Simulation summary

C₁₁H₁₄N₂O₆S [P2₁]; r²SCAN+rVV10 shifted to the HSE06 gap; onset of direct absorption at 1 per μm 4.74 eV; theoretical onset above band gap 0.00 eV; onset of direct absorption at 10 per μm 4.79 eV; direct absorption at 589 nm 0.00 per μm; efficiency of an ideal solar cell 0.5 μm thick by direct absorption 0.0 %
CaCdI4 [C2/m]; r²SCAN shifted to the HSE06 gap with spin–orbit coupling; onset of direct absorption at 1 per μm 3.11 eV; theoretical onset above band gap 0.09 eV; onset of direct absorption at 10 per μm 3.87 eV; direct absorption at 589 nm 0.00 per μm; efficiency of an ideal solar cell 0.5 μm thick by direct absorption 3.5 %
H2 I1 O2 Y1 [P2₁/m]; r²SCAN+rVV10 shifted to the HSE06 gap; onset of direct absorption at 1 per μm 4.17 eV; theoretical onset above band gap 0.56 eV; onset of direct absorption at 10 per μm 4.91 eV; direct absorption at 589 nm 0.00 per μm; efficiency of an ideal solar cell 0.5 μm thick by direct absorption 0.1 %
C₆H₂₄I₂N₄O₂ [P2₁/c]; r²SCAN+rVV10 shifted to the HSE06 gap; onset of direct absorption at 1 per μm 5.53 eV; theoretical onset above band gap 0.05 eV; onset of direct absorption at 10 per μm 6.17 eV; direct absorption at 589 nm 0.00 per μm; efficiency of an ideal solar cell 0.5 μm thick by direct absorption 0.0 %
K1 Mn1 O4 P1 [P1̄]; r²SCAN+U shifted to the HSE06 gap; onset of direct absorption at 1 per μm 5.60 eV; theoretical onset above band gap 0.85 eV; onset of direct absorption at 10 per μm 7.01 eV; direct absorption at 589 nm 0.00 per μm; efficiency of an ideal solar cell 0.5 μm thick by direct absorption 0.0 %
Cl6 In1 Mg1 Rb1 [P312]; r²SCAN+rVV10 shifted to the HSE06 gap; onset of direct absorption at 1 per μm 5.38 eV; theoretical onset above band gap 0.05 eV; onset of direct absorption at 10 per μm 5.70 eV; direct absorption at 589 nm 0.00 per μm; efficiency of an ideal solar cell 0.5 μm thick by direct absorption 0.0 %
Ac1 H2 I1 O2 [P2₁/m]; r²SCAN shifted to the HSE06 gap with spin–orbit coupling; onset of direct absorption at 1 per μm 4.92 eV; theoretical onset above band gap 0.48 eV; onset of direct absorption at 10 per μm 5.64 eV; direct absorption at 589 nm 0.00 per μm; efficiency of an ideal solar cell 0.5 μm thick by direct absorption 0.0 %
Ho1 Pm3 Rb4 S8 [R3̄m]; r²SCAN+rVV10 shifted to the HSE06 gap (remark: 4f levels left out); onset of direct absorption at 1 per μm 3.60 eV; theoretical onset above band gap 0.49 eV; onset of direct absorption at 10 per μm 3.75 eV; direct absorption at 589 nm 0.00 per μm; efficiency of an ideal solar cell 0.5 μm thick by direct absorption 0.9 %
Br9 Mn2 Sn1 Tl3 [P3̄m1]; r²SCAN+U+rVV10 shifted to the HSE06 gap; onset of direct absorption at 1 per μm 3.47 eV; theoretical onset above band gap 0.38 eV; onset of direct absorption at 10 per μm 3.52 eV; direct absorption at 589 nm 0.00 per μm; efficiency of an ideal solar cell 0.5 μm thick by direct absorption 1.3 %
La2Be2O5 [C2/c]; r²SCAN shifted to the HSE06 gap; onset of direct absorption at 1 per μm 5.84 eV; theoretical onset above band gap 0.17 eV; onset of direct absorption at 10 per μm 6.41 eV; direct absorption at 589 nm 0.00 per μm; efficiency of an ideal solar cell 0.5 μm thick by direct absorption 0.0 %
Cs3 Er2 S6 Y1 [C2/m]; r²SCAN+rVV10 shifted to the HSE06 gap (remark: 4f levels left out); onset of direct absorption at 1 per μm 3.65 eV; theoretical onset above band gap 0.63 eV; onset of direct absorption at 10 per μm 3.81 eV; direct absorption at 589 nm 0.00 per μm; efficiency of an ideal solar cell 0.5 μm thick by direct absorption 0.6 %
As1 I3 [R3̄]; r²SCAN+rVV10 shifted to the HSE06 gap; onset of direct absorption at 1 per μm 2.88 eV; theoretical onset above band gap 0.06 eV; onset of direct absorption at 10 per μm 2.92 eV; direct absorption at 589 nm 0.00 per μm; efficiency of an ideal solar cell 0.5 μm thick by direct absorption 5.9 %
Cs1 I1 O8 P2 [C2/m]; r²SCAN shifted to the HSE06 gap with spin–orbit coupling; onset of direct absorption at 1 per μm 3.61 eV; theoretical onset above band gap 0.21 eV; onset of direct absorption at 10 per μm 3.69 eV; direct absorption at 589 nm 0.00 per μm; efficiency of an ideal solar cell 0.5 μm thick by direct absorption 0.8 %
Ba3 S7 Th1 [Imm2]; r²SCAN+rVV10 shifted to the HSE06 gap; onset of direct absorption at 1 per μm 3.29 eV; theoretical onset above band gap 0.41 eV; onset of direct absorption at 10 per μm 4.11 eV; direct absorption at 589 nm 0.00 per μm; efficiency of an ideal solar cell 0.5 μm thick by direct absorption 1.7 %
C12H13N3O4 [Cc]; r²SCAN+rVV10 shifted to the HSE06 gap; onset of direct absorption at 1 per μm 4.04 eV; theoretical onset above band gap 0.04 eV; onset of direct absorption at 10 per μm 4.56 eV; direct absorption at 589 nm 0.00 per μm; efficiency of an ideal solar cell 0.5 μm thick by direct absorption 0.0 %
ZnPt(NH3)4(C2O4)2·4H2O [Immm]; r²SCAN shifted to the HSE06 gap with spin–orbit coupling; onset of direct absorption at 1 per μm 4.57 eV; theoretical onset above band gap 0.18 eV; onset of direct absorption at 10 per μm 6.54 eV; direct absorption at 589 nm 0.00 per μm; efficiency of an ideal solar cell 0.5 μm thick by direct absorption 0.0 %